First-principles data

At the r2SCAN with spin-orbit coupling level, the potassium scandium telluride KScTe2 in R-3m, rhombohedral shows a r2SCAN spin splitting at the valence band maximum of 0.000 meV, a Rashba spin-orbit coupling strength at the top of the valence band in r2SCAN of 0.00 eV Å, a CBM spin splitting (r2SCAN) of 0.000 meV, a Rashba parameter at the conduction band minimum (r2SCAN) of 0.00 eV Å and a valley splitting at the valence band maximum (r2SCAN) of 0.000 meV. According to r2SCAN with spin-orbit coupling, Sr4MgRe2O12 in R-3 has a r2SCAN spin splitting at the valence band maximum of 0.000 meV, a Rashba spin-orbit coupling strength at the top of the valence band in r2SCAN of 0.00 eV Å, a CBM spin splitting (r2SCAN) of 0.000 meV, a Rashba parameter at the conduction band minimum (r2SCAN) of 0.00 eV Å and a valley splitting at the valence band maximum (r2SCAN) of 0.000 meV. According to r2SCAN with spin-orbit coupling, the Li-Ca-Bi compound LiCaBi in Pnma, orthorhombic has a r2SCAN spin splitting at the valence band maximum of 0.000 meV, a Rashba spin-orbit coupling strength at the top of the valence band in r2SCAN of 0.00 eV Å, a CBM spin splitting (r2SCAN) of 0.000 meV, a Rashba parameter at the conduction band minimum (r2SCAN) of 0.00 eV Å and a valley splitting at the valence band maximum (r2SCAN) of 0.000 meV. According to r2SCAN with spin-orbit coupling, the gallium aluminum tungsten oxide GaAlWO6 in P312, trigonal has a r2SCAN spin splitting at the valence band maximum of 0.000 meV, a Rashba spin-orbit coupling strength at the top of the valence band in r2SCAN of 0.00 eV Å, a CBM spin splitting (r2SCAN) of 298 meV and a valley splitting at the valence band maximum (r2SCAN) of 0.000 meV. According to r2SCAN with spin-orbit coupling, Be2PoTe in P3m1 has a r2SCAN spin splitting at the valence band maximum of 0.000 meV, a Rashba spin-orbit coupling strength at the top of the valence band in r2SCAN of 0.01 eV Å, a CBM spin splitting (r2SCAN) of 5 meV, a Rashba parameter at the conduction band minimum (r2SCAN) of 0.32 eV Å and a r²SCAN single-axis weight of the spin polarisation at the bottom of the conduction band of 98 %. According to r2SCAN with spin-orbit coupling, sodium hexafluoroplumbate(IV) in Immm, orthorhombic has a r2SCAN spin splitting at the valence band maximum of 0.000 meV, a Rashba spin-orbit coupling strength at the top of the valence band in r2SCAN of 0.00 eV Å, a CBM spin splitting (r2SCAN) of 0.000 meV, a Rashba parameter at the conduction band minimum (r2SCAN) of 0.00 eV Å and a valley splitting at the valence band maximum (r2SCAN) of 0.000 meV. According to r2SCAN with spin-orbit coupling, tungstia in P63cm, hexagonal has a r2SCAN spin splitting at the valence band maximum of 0.000 meV, a Rashba spin-orbit coupling strength at the top of the valence band in r2SCAN of 0.00 eV Å, a CBM spin splitting (r2SCAN) of 193 meV, a Rashba parameter at the conduction band minimum (r2SCAN) of 0.83 eV Å and a r²SCAN single-axis weight of the spin polarisation at the bottom of the conduction band of 50 %. At the r2SCAN with spin-orbit coupling level, Al2 B2 Hg1 O7 in R32, rhombohedral shows a r2SCAN spin splitting at the valence band maximum of 4 meV, a Rashba spin-orbit coupling strength at the top of the valence band in r2SCAN of 0.09 eV Å, a CBM spin splitting (r2SCAN) of 0.000 meV, a Rashba parameter at the conduction band minimum (r2SCAN) of 0.00 eV Å and a valley splitting at the valence band maximum (r2SCAN) of 0.000 meV.